compound, symmetry, system, theory, remark, result
the reaction CCHCHCO* → CCHCHC* + O* on Rh(111), -, -, RPBE//rev-vdW-DF2, not checked against measurements, ΔEr (each adsorbed species calculated separately) 0.10 eV
In-Ga-O in the amorphous phase (In:Ga at. ratio 1:2), -, "Ga atom (bonded to 4 O; 3.98 Å from the defect) at an O vacancy (charge 0; the missing O was bonded to 4 Ga; nearest metals Ga at 1.8 Å, Ga at 2.1 Å, Ga at 2.3 Å, Ga at 2.3 Å and Ga at 3.2 Å)", HSE06 on r2SCAN geometries, such values missed their lab check; a learned potential made the glass, gallium-71 quadrupolar coupling C_Q -12.8 MHz
Cu, Fm-3m, "unsupported (111) film with a thickness of 1.24 nm, made, slab of 6 atomic layers, ordered F adlayer (9 atoms/nm²) on the top surface", RPBE on rescaled r2SCAN geometries, this method missed its lab check on elements' work functions, average work function of the top and bottom surfaces 5.52 eV
Ta, Im-3m, (100) equi-biaxial tensile straining with free Poisson relaxation perpendicular to the plane, r²SCAN, -, elastic strain energy per atom under a biaxial strain of 5% 48.5 meV per atom; elastic strain energy per atom under a biaxial strain of 6% 62.9 meV per atom; elastic strain energy per atom under a biaxial strain of 8% 102.6 meV per atom; elastic strain energy per atom under a biaxial strain of 10% 163.2 meV per atom; elastic strain energy per atom under a biaxial strain of 12% 244.7 meV per atom; elastic strain energy per atom under a biaxial strain of 14% 344.1 meV per atom
WOCl adsorbed on Si-terminated t-WSi₂(112), -, -, detailed balance with unit sticking on rev-vdW-DF2, this method missed its lab check on binding energies, log10 of the thermal desorption rate constant k_des in s⁻¹ at 200 °C -45.5; log10 of the thermal desorption rate constant k_des in s⁻¹ at 300 °C -34.3; log10 of the thermal desorption rate constant k_des in s⁻¹ at 400 °C -26.5
atomic Cl adsorbed on Si-terminated NbSi2(10-12), -, -, detailed balance with unit sticking on optB88-vdW//rev-vdW-DF2, the same calculation in rev-vdW-DF2 missed its lab check on binding energies, log10 of the thermal desorption rate constant k_des in s⁻¹ at 200 °C -24.2; log10 of the thermal desorption rate constant k_des in s⁻¹ at 300 °C -17.5; log10 of the thermal desorption rate constant k_des in s⁻¹ at 400 °C -12.7
bixbyite In2O3, Ia-3, "Al on In's site, charge +1, spin 1/2, on the In site with 6 O at a mean 2.19 Å, about C2 symmetry, nucleus: In with 6 O at 2.12 to 2.34 Å, 2.34 Å from the atom with the most spin, mean of 2 alike", HSE06, the isotropic part lacks core polarization, A(¹¹⁵In) principal value (smallest in magnitude) -34.1 MHz; A(¹¹⁵In) principal value (second largest in magnitude) -34.6 MHz; largest-magnitude principal value of the ¹¹⁵In hyperfine tensor -38.8 MHz
gas-phase SnH₂(CO) fragmentation yielding SnH₂ and CO, -, -, B2GP-PLYP-D3(BJ)//ωB97X-D3(BJ), not checked against measurements, bond dissociation energy D_0 0.45 eV